Calculated properties

According to r²SCAN, the (001) surface of ScPtAl (space group Pnma) (15.0 Å film) has an E_vac − EF of 3.57 eV.

At the LDA level, TiCrAlC (11-20) (space group P-6m2) (5.8 Å slab) (remark: doubtful: it includes the strain energy of another functional's geometry) shows a surface energy γ of 2.83 J/m^2.

According to TM, Sr2Zn4GaSn3 (space group P-4m2) has a DOS near EF (about ±0.4 eV) of 0.269 states/eV per atom.

According to HSE, Cs2AgPbBr5Cl (space group I4mm) has a calculated Eg of 0.00 eV.

At the PET-OMAD-S (machine-learned potential) level, the (001) surface of Au8ZnAl2 (space group P-1) (13.2 Å film) shows a surface energy γ of 0.95 J/m^2.

At the PET-OMat-S (machine-learned potential) level, the (11-20) surface of Hf2Ni4ZnGa (space group P-3m1) (10.1 Å film) shows a surface energy γ of 1.85 J/m^2.

At the GGA-PBEsol level, As substituting for Ge in Au3Cu2Ge (space group P4/mmm) (1 in 4) (remark: doubtful) shows a DOS near EF (about ±0.4 eV) of 0.339 states/eV per atom.

According to HSE12, Ca4PbTe5 (100) (space group I4/mmm) (9.0 Å slab) has a calculated minimum direct energy gap of 2.117 eV.

According to r2SCAN+SOC, Si substituting for Ga in Cu6ZnGa (space group P-6m2) (1 in 6) (remark: doubtful: it includes the strain energy of another functional's geometry) has a ΔE_sub of 0.19 eV.

At the r2SCAN+rVV10 level, HfCo2BGe (space group I4mm) shows an average volume per atom of 11.9 A^3/atom.

At the LDA level, TaMoS4 (space group P-6m2) shows a DOS near EF (about ±0.4 eV) of 0.348 states/eV per atom.

At the HSE level, VWFe2 (110) (space group P4/mmm) (7.8 Å slab) (remark: doubtful: it includes the strain energy of another functional's geometry) shows a surface energy γ of 3.46 J/m^2.

At the WC level, Pd8SnPb3 (space group Pm) shows a DOS near EF (about ±0.4 eV) of 0.406 states/eV per atom.

According to HSE, the point defect Ga_Cd (site 2 of 3) in Cd3Zn2S5 (space group Cm) (substituted fraction x = 1/9) (remark: doubtful: it includes the strain energy of another functional's geometry) has a ΔE_sub of 1.12 eV.

At the HSE level, HfSnO4 (001) (space group P2/c) (10.5 Å slab) shows a conduction band minimum below the vacuum level of 3.70 eV.

At the HSE level, TaNb2Mo2Si10 (010) (space group Fmmm) (8.0 Å slab) shows a calculated Eg of 0.00 eV.

According to GGA-PBEsol, Co substituting for W (14-fold site) in W (space group Pm-3n) (1 in 32) has a cell parameter a of 5.017 Å, an average nearest-neighbor distance at the 14-coordinate dopant site of 2.897 Å and an atomic volume change ΔΩ/Ω0 of -0.911 %.

At the r2SCAN-L level, Ca2CdO3 (space group P-3m1) (remark: doubtful: it includes the strain energy of another functional's geometry) shows an enthalpy of formation of -2.53 eV/atom.

At the GGA-PBEsol level, the point defect Ge_V in zircon lutetium vanadate (substituted fraction x = 1/6) shows a M_tot per cell of 1 μ_B and a max. atomic spin moment ms of 0.145 μ_B.

According to r²SCAN, the (100) surface of MnFeCoNi (space group I-4m2) (6.9 Å film) has a magnetic moment of 2.26 μB/atom.

At the PET-OMat-S (machine-learned potential) level, the point defect Te_P (site 3 of 8) in InGa7P8 (space group R3m) (substituted fraction x = 1/24) shows a ΔE_sub of 0.68 eV.

At the r2SCAN+D3(BJ) level, In3NPSb (space group Cm) shows a DOS near EF (about ±0.4 eV) of 0.119 states/eV per atom.

According to r²SCAN, the point defect Sb_Si (next to 8 Mo and 2 P) in Mo10Si5P (space group I422) (substituted fraction x = 1/15) has a DOS near EF (about ±0.4 eV) of 0.680 states/eV per atom.

At the HSE level, Ru2PtAl3 (101) (space group P4/mmm) (5.7 Å slab) shows a calculated Eg of 0.00 eV.